Simulation summary

r²SCAN+rVV10 predicts that an O atom (in C2H8GaHfO3; bonded to H and Hf; accepting an H bond from O) of the adsorbed product of the step Hf-O-H* + GaMe3 → Hf-O-GaMe2* + CH4 (earlier: HfCl4 binds at O-H and loses Cl as HCl, then H2O replaces the grafted group's Cl with OH, releasing HCl (three times)) on α-cristobalite SiO2 (101) with silanol number αOH = 4.9 nm⁻² (single silanols) (adsorbate coverage of 0.61 per nm²) (remark: the product may have lower forms) has an O–H bond length of 0.96 Å, an O–Hf bond length of 1.99 Å, a H···A hydrogen-bond length (accepted from O) of 1.87 Å and a Δz above the uppermost heavy atom of the adsorbate-free surface of 1.6 Å.
r²SCAN+rVV10 gives a surface O atom (bonded to H and 2 Al, and to Zn of the adsorbate; donating 2 H bonds to O; level with the adsorbate-free surface's top heavy atom) beside intact adsorbed ZnEt2 on hydroxylated α-Al2O3(0001), with 15.3 bridging OH per nm² (coverage 0.73 per nm²) an O–H bond length of 0.98 Å, a length of the shortest oxygen–aluminum bond of 1.86 Å, a largest bonded O–Al distance of 2.00 Å, an O–Zn(ads) bond length of 2.16 Å and a shortest donated H···O hydrogen-bond length of 2.06 Å.
r²SCAN+rVV10 predicts that a surface O atom (bonded to 2 H and Hf; donating an H bond to O; 0.2 Å above the adsorbate-free surface's top heavy atom) beside intact adsorbed Mo(CO)6 on hydroxylated monoclinic HfO2(-111) surface (2.3 terminal OH/nm², 2.3 bridging OH/nm²) (adsorbate coverage of 0.76 per nm²) (remark: a bond of the surface opens) has an O–H bond length of 0.97 Å, an O–Hf bond length of 2.26 Å and a H···O distance of the donated hydrogen bond of 2.09 Å.